MgPtTe (F-43m), (110) surface
functional: DFT (r2SCAN)
remark: on (110), next to Pt
adsorption energy ΔE_ads of H₂ dissociated into neighboring fragments, calculated with r2SCAN: -0.70 eV

AuAgPdZr (Pmn2₁, No. 31), (010) surface plane
functional: DFT (r2SCAN)
remark: on (010), nearest to Au
adsorption energy ΔE_ads of H₂ dissociated into neighboring fragments, calculated with r2SCAN: -0.42 eV

CdHfB (P3̄m1, No. 164), (0001) surface plane
functional: DFT (r2SCAN)
remark: on (0001), next to Cd and Hf
adsorption energy ΔE_ads of H₂ dissociated into neighboring fragments, calculated with r2SCAN: -0.56 eV

NiZn3 (P63/mmc), (10-10) surface
functional: DFT (r2SCAN)
remark: on (10−10), next to Ni
adsorption energy ΔE_ads of H₂ dissociated into neighboring fragments, calculated with r2SCAN: -0.12 eV

Hg₇ZrMg₈ (Pmm2, No. 25), (114) surface plane
functional: DFT (r2SCAN)
remark: on the second side of (114), next to Mg and Zr
adsorption energy ΔE_ads of H₂ dissociated into neighboring fragments, calculated with r2SCAN: -0.80 eV

MnBaO₂ (P3₁21, No. 152), (011̄2) surface plane
functional: DFT (r2SCAN)
remark: on (01−12), next to Mn and O
adsorption energy ΔE_ads of H₂ dissociated into neighboring fragments, calculated with r2SCAN: -0.54 eV

Cu2NiAl (P4/mmm), (111) surface
functional: DFT (r2SCAN)
remark: on (111), next to Cu and Ni
adsorption energy ΔE_ads of H₂ dissociated into neighboring fragments, calculated with r2SCAN: -1.01 eV